Calculated properties

LAK gives Co$_4$Hf$_4$Si$_7$ in I4/mmm (under uniaxial strain of +2% in the [001] direction, other dimensions fixed) a calculated band-gap energy of 0.00 eV.
r2SCAN gives HfP$_2$S$_6$ in Fdd2 (under biaxial strain of +1% in the (001) plane, other dimensions fixed) a calculated band-gap energy of 2.71 eV.
PBE0 predicts that Cd$_2$ZnTe$_3$ in I-4m2 (biaxially strained by -3% in the (001) plane) has a calculated band-gap energy of 2.15 eV.
HSE06 gives SrTiO3 in R3m a calculated band-gap energy of 3.58 eV. As measured, SrTiO3 (Pm-3m) has a band gap of 3.2 eV (bulk).
PBEsol gives Ba$_2$PbSnO$_6$ in P4/mmm (biaxially strained by -0.75% in the (001) plane) a calculated band-gap energy of 0.00 eV.
PBE0@PBE gives InGa$_2$N$_3$ in I-4m2 (-2% axial strain in the [001] direction) a calculated band-gap energy of 2.48 eV.
WC predicts that MnCoPdNi in Pmm2 (under biaxial strain of -3% in the (001) plane, other dimensions fixed) has a calculated band-gap energy of 0.00 eV.
HSE06@PBE gives LiICl$_2$ in R-3m (P = 3 GPa) a calculated band-gap energy of 2.18 eV.